First-principles data

With HSE, we obtain for a V_Si defect near SiO2-covered Si(001) (model 3) (8.8 Å into the Si from interface 2, at a site bonded to 4 Si) (remark: one site in one model; the defect moves or rebonds away from this site; this method missed its lab check) a transition level above valence band of Si (0/-1) of 0.74 eV, a transition level below conduction band of Si (0/-1) of 0.39 eV, a transition level above valence band of amorphous SiO2 (0/-1) of 4.90 eV and a transition level below conduction band of amorphous SiO2 (0/-1) of 2.57 eV.